DFT results

DFT-r2SCAN run on La2RhSi3 (space group P6/mmm, no. 191), neutral La_Rh, cell size N_atoms = 24 finished: average DOS within approximately ±0.4 eV of the Fermi level = 0.443 states/eV per atom
DFT-HSE06 run on RbNa2NiO2 (space group I4/mmm), (100) surface, 4.6 Å film finished: maximum atom-resolved spin moment = 0.951 μ_B